Computed values

With ωB97M-V//ωB97X-D3(BJ), we obtain for gaseous P(NEt2)(OH) (name: (diethylamido)(hydroxo)phosphorus) (remark: not checked against measurements) an adiabatic ionization energy of 5.70 eV.
With ωB97M-V//ωB97X-D3(BJ), we obtain for gaseous AlMe(NC4H8) (name: methyl(pyrrolidino)aluminium) (remark: not checked against measurements) an adiabatic ionization energy of 5.99 eV.
With ωB97M-V//ωB97X-D3(BJ), we obtain for gaseous SbMe(tBu) (name: (tert-butyl)(methyl)antimony) (remark: not checked against measurements) an adiabatic ionization energy of 7.17 eV.
Calculations on gaseous RuH(iPr-amd)(CO) (name: carbonyl(N,N'-diisopropylacetamidinato)hydridoruthenium) with ωB97M-V//ωB97X-D3(BJ) (remark: not checked against measurements) yield an adiabatic ionization energy of 6.62 eV.